We ran ωB97X-D3(BJ) on gaseous AgO⁺ (triplet, cation of: silver monoxide) and found that its Hirshfeld charge of the silver atom is 0.82 e, its Hirshfeld charge of the oxygen atom is 0.18 e, its Hirshfeld atomic spin population of silver is 0.03 and its Hirshfeld atomic spin population of oxygen is 1.97.